Simulation summary

compound; symmetry; functional; result
SrNi₂TeO₆; R3; r2SCAN+U; "effective mass of conduction electrons within the a–b plane 0.41 mₑ; electron effective mass along the c axis 0.38 mₑ"
Cu2Mg3Cl8; C2/m; r2SCAN+rVV10; "effective mass of electrons along the crystallographic b axis 0.37 mₑ; conduction-band effective mass at 7° from the c axis 0.47 mₑ; CB effective mass me* at 7° from the a* direction 0.66 mₑ"
AgZn₂GaS₄; I4̄2m; DFT (r2SCAN); "effective mass of conduction electrons within the a–b plane 0.20 mₑ; electron effective mass along the c axis 0.20 mₑ"
C₆H₅NO₄S; P2₁/c; r2SCAN+rVV10; "effective mass of electrons along the crystallographic b axis 3.4 mₑ; electron m* (∥ a) 5.8 mₑ"
Sn(SeO3)2; R3; r2SCAN+rVV10; "effective mass of conduction electrons within the a–b plane 1.5 mₑ; electron effective mass along the c axis 1.3 mₑ"
Fr₂PbF₆; P3̄m1; DFT (r2SCAN); "effective mass of conduction electrons within the a–b plane 0.93 mₑ; electron effective mass along the c axis 0.97 mₑ"
K₃Sr₂WO₆; P1̄; r2SCAN+U; "electron effective mass along an axis tilted 4 degrees from [011̄] 0.81 mₑ; CB effective mass me* at 4° from the a* direction 1.6 mₑ; me* along [011] 2.2 mₑ"
LiNiAmF₆; P3̄1c; r2SCAN+U; "effective mass of conduction electrons within the a–b plane 46 mₑ; electron effective mass along the c axis 48 mₑ"
AgGaTe₃; C2/c; r2SCAN+rVV10; "electron effective mass along an axis tilted 16 degrees from [101̄] 0.22 mₑ; electron effective mass along an axis tilted 10 degrees from [101] 0.45 mₑ; effective mass of electrons along the crystallographic b axis 1.8 mₑ"
C₁₄H₉BrN₂O₂; P2₁; r2SCAN+rVV10; "effective mass of electrons along the crystallographic b axis 11 mₑ; conduction-band effective mass at 19° from the c axis 16 mₑ"
C14H18Br2I2N2; P-1; r2SCAN+rVV10; electron effective mass along an axis tilted 12 degrees from [11̄1] 19 mₑ
Hg₃Te₂IBr; C2/m; r2SCAN+rVV10; "effective mass of electrons along the crystallographic b axis 0.21 mₑ; electron m* (∥ a) 0.58 mₑ; electron effective mass along the c axis 2.8 mₑ"
FrTl5Cl6; C2/m; r2SCAN+rVV10; "conduction-band effective mass at 9° from the c axis 0.54 mₑ; CB effective mass me* at 9° from the a* direction 0.68 mₑ; effective mass of electrons along the crystallographic b axis 0.71 mₑ"
Li2CaH4; I41/amd; DFT (r2SCAN); "effective mass of conduction electrons within the a–b plane 0.38 mₑ; electron effective mass along the c axis 1.1 mₑ"
ordered Cs₁.₅K₀.₅InBr₃; C2/m; r2SCAN+rVV10; "effective mass of electrons along the crystallographic b axis 0.41 mₑ; conduction-band effective mass at 2° from the c axis 0.94 mₑ; CB effective mass me* at 2° from the a* direction 30 mₑ"
RbTlFeCl₄; P1̄; r2SCAN+U+rVV10; electron effective mass along an axis tilted 12 degrees from [110] 33 mₑ
trirutile-type manganese(II) antimonate; -; r2SCAN+U; "effective mass of conduction electrons within the a–b plane 0.32 mₑ; electron effective mass along the c axis 0.27 mₑ"
Cs₃La₂NpTe₆; C2/m; r2SCAN+rVV10; "effective mass of electrons at an angle of 3° to the crystallographic a axis 0.46 mₑ; effective mass of electrons along the crystallographic b axis 0.58 mₑ; effective mass of electrons at an angle of 3° to the normal of the ab plane 0.66 mₑ"
Sm(NO₃)₃·6H₂O; P1̄; r2SCAN+rVV10; "effective mass of electrons at an angle of 5° to the crystallographic a axis 11 mₑ; electron effective mass at 18° from the b axis 39 mₑ; effective mass of electrons at an angle of 4° to the normal of the ab plane 50 mₑ"
Ra4CaMn2MoO12; R3m; r2SCAN+U; "effective mass of conduction electrons within the a–b plane 5.1 mₑ; electron effective mass along the c axis 46 mₑ"
GdAuO₃; Pbcm; DFT (r2SCAN); "electron effective mass along the c axis 1.2 mₑ; effective mass of electrons along the crystallographic b axis 6.5 mₑ; electron m* (∥ a) 8.9 mₑ"
SrBiO(BO₃); C2/m; DFT (r2SCAN); "effective mass of electrons at an angle of 3° to the normal of the ab plane 0.43 mₑ; effective mass of electrons along the crystallographic b axis 1.1 mₑ; effective mass of electrons at an angle of 3° to the crystallographic a axis 1.9 mₑ"
LiBa₂Fe₂N₃; C2/c; DFT (r2SCAN); "effective mass of electrons at an angle of 20° to the normal of the ab plane 1.3 mₑ; effective mass of electrons along the crystallographic b axis 3.7 mₑ; effective mass of electrons at an angle of 20° to the crystallographic a axis 4.7 mₑ"
Y₂Te₃ (diyttrium tritelluride); R3̄m; r2SCAN+rVV10; "effective mass of conduction electrons within the a–b plane 0.42 mₑ; electron effective mass along the c axis 0.70 mₑ"